triclinic Cu₃(SeO₃)₂Cl₂ in P1̄, no. 2 by DFT-r2SCAN → electron density of states mass 9.3 m_e, effective density of conduction states at 300 K 7.2e+20 per cm³, distance to the next conduction band of its spin 0.01 eV, hole mass 5.5 m_e, hole density of states mass 5.7 m_e, effective density of valence states at 300 K 3.4e+20 per cm³
hexagonal NbMnSi in P6̄2m, no. 189 by DFT-r2SCAN → interband ε2 (0.5 eV) 70, interband ε2 (0.75 eV) 42, interband ε2 (1 eV) 41, interband ε2 (1.25 eV) 33, interband ε2 (1.5 eV) 24, interband ε2 (2 eV) 22
tetragonal CaNi₄SbAs₂ in P4/mmm, no. 123 by DFT-r2SCAN → interband ε2 (3 eV) 9.0, interband ε2 (5 eV) 6.5
LaSeF in P63/mmc by r²SCAN+rVV10 → field gradient Vzz (Se) 2.27 ×10²¹ V/m², field gradient's asymmetry (Se) 0.00
monoclinic Sc₂AlGe in P2₁/m, no. 11 by DFT-r2SCAN → reflectance (450 nm) 45 %, reflectance (550 nm) 46 %, reflectance (633 nm) 43 %, reflectance (650 nm) 43 %
tetragonal Cu₂CdO₄ in I4₁/a, no. 88 by DFT-r2SCAN → hole mass (in the ab plane) 4.9 m_e, hole mass (along c) 2.3 m_e
monoclinic Li₂Mn(AsO₄)(CO₃) in P2₁/m, no. 11 by r²SCAN+U → mean Bader charge (Li) 0.93 e, mean Bader charge (Mn) 1.87 e, mean Bader charge (C) 2.37 e, mean Bader charge (As) 2.86 e, mean Bader charge (O) -1.28 e
orthorhombic ordered SnAs₀.₅P₀.₅ in Amm2, no. 38 by DFT-r2SCAN → plasma frequency 7.23 eV, rms Fermi velocity 13.7 ×10⁵ m/s, resistivity times mean free path 13.2 ×10⁻¹⁶ Ω m², lowest plasma frequency 2.71 eV, highest plasma frequency 8.79 eV, resistivity times mean free path along best axis 9.16 ×10⁻¹⁶ Ω m²
orthorhombic CsGeB₃O₇ in Pna2₁, no. 33 by DFT-HSE06 → computed least direct gap 6.72 eV, computed band gap with spin-orbit coupling 6.72 eV [lab value: band gap = 5.76 eV]
BaZn2Si2O7 in Cmcm by DFT-r2SCAN → mean Bader basin volume (Ba) 26.4 Å³, mean Bader basin volume (Zn) 10.5 Å³, mean Bader basin volume (Si) 2.9 Å³, mean Bader basin volume (O) 16.4 Å³
tetragonal Ca₅Au₂Ge in I4/mcm, no. 140 by DFT-r2SCAN → permittivity at 633 nm (ε1) -2.9, permittivity at 633 nm (ε2) 16
orthorhombic Sr₂MoO₄ in Pbca, no. 61 by r²SCAN+U → bulk over shear modulus 2.43, longitudinal sound speed 6.09 km/s, transverse sound speed 3.14 km/s, mean sound speed 3.51 km/s, Debye temperature 429 K, minimum lattice thermal conductivity 1.2 W/(m K)
tetragonal CrRhSnO₆ in P4₂nm, no. 102 by r²SCAN+U → computed band gap 0.00 eV
CePtSbH in P3m1 by DFT-HSE06 → computed band gap 0.00 eV
Zr3Rh2Si4 in C2/m by DFT-r2SCAN → mean Bader charge (Zr) 1.57 e, mean Bader charge (Rh) -1.31 e, mean Bader charge (Si) -0.52 e
monoclinic Pd₄AgAu₃ in P2/m, no. 10 by DFT-r2SCAN → elastic constant (C11) 235 GPa, elastic constant (C12) 105 GPa, elastic constant (C13) 144 GPa, elastic constant (C22) 230 GPa, elastic constant (C23) 148 GPa, elastic constant (C33) 193 GPa
triclinic V₄Mo₂O₁₃ in P1, no. 1 by r²SCAN+U → electrons per atom (filled shells, V 3d) 3.1, band centre from the valence band top (filled shells, V 3d) -3.44 eV, electrons per atom (filled shells, Mo 4d) 3.4, band centre from the valence band top (filled shells, Mo 4d) -7.00 eV, electrons per atom (filled shells, O 2p) 4.8, band centre from the valence band top (filled shells, O 2p) -5.02 eV
triclinic Tl₃WI₂Br₆ in P1̄, no. 2 by r²SCAN+U+rVV10 → distance to the next valence band of its spin 0.20 eV
hexagonal CaMg₂Zn₆ in P6/mmm, no. 191 by DFT-r2SCAN → computed band gap 0.00 eV
HfZr5C6 in C2/m by DFT-r2SCAN (remark: metallic, and in good metals electrons carry most of the heat) → electronic thermal conductivity by Wiedemann Franz at 300 K 42 W/(m K), bulk over shear modulus 1.33, longitudinal sound speed 7.86 km/s, transverse sound speed 4.81 km/s, mean sound speed 5.32 km/s, Debye temperature 673 K, minimum lattice thermal conductivity 1.8 W/(m K)
SrIn2As2 in P21/m by r²SCAN+rVV10 → mean Bader basin volume (Sr) 20.5 Å³, mean Bader basin volume (In) 24.9 Å³, mean Bader basin volume (As) 34.0 Å³
tetragonal Ag₂MnSnS₄ in I4̄, no. 82 by DFT-HSE06 → computed band gap 1.80 eV [lab value: Ag2MnSnS4 (monoclinic): band gap = 2.0 eV]
orthorhombic NbV₆Ru₅ in Cmmm, no. 65 by DFT-r2SCAN → magnon bandwidth 267 meV
monoclinic Mg₃(PO₄)₂·8H₂O in C2/m, no. 12 by r²SCAN+rVV10 → formation energy -1.73 eV/atom